Al5N2As3 [R3m] was studied in BEEF-vdW, where its energy of formation equals -0.41 eV per atom.
Within PET-OMAD-S+D3(BJ) (machine-learned potential), Na3AlAs2 [Ibam] (remark: doubtful: it relaxed to a cell whose proportions differ from the given one's by over 8%) is found to have an energy of formation of -0.49 eV per atom.
YSc3Cu4 [P4/mmm] was studied in MS-B86bl (remark: doubtful: it includes the strain energy of another functional's geometry), where its energy of formation equals -0.27 eV per atom.
TiAuZnSn [Pmmm] was studied in PET-OMAD-S (machine-learned potential), where its energy of formation equals -0.33 eV per atom.
Within PBEsol, Pb3Sn2S5 [R-3m] is found to have an energy of formation of -0.52 eV per atom.
Within r2SCAN+D3(BJ), Sr2Ca2Mg2SbAsP2 [Cm] is found to have an energy of formation of -1.25 eV per atom.
Within HSE06, TaTi2Mo3Al2 [C2] is found to have an energy of formation of -0.25 eV per atom.
Within r2SCAN, TiV2Ru [F-43m] is found to have an energy of formation of -0.31 eV per atom.
MgSbSe2Br [C2/m] was studied in r2SCAN, where its energy of formation equals -0.99 eV per atom.
TaZr3C4 [Pm-3m] was studied in r2SCAN+SOC, where its energy of formation equals -0.99 eV per atom.
MgPtCuTl [F-43m] was studied in RPA@r2SCAN, where its energy of formation equals -0.22 eV per atom.
W3Zn2CdIn6 [Fmmm] was studied in r2SCAN, where its energy of formation equals 0.41 eV per atom.